Task: estimate the r2SCAN+rVV10 result for the H$_2$Se adsorption complex on clean Ir(111) (associative (non-dissociative) adsorption at 0.98 nm⁻²) (remark: at best metastable, as a reacted form is lower in r2SCAN+rVV10).
Answer: length of the shortest adsorbate-to-surface Se-Ir bond 2.45 angstrom and largest-magnitude change in Se-H bond length on adsorption (signed) 0.020 angstrom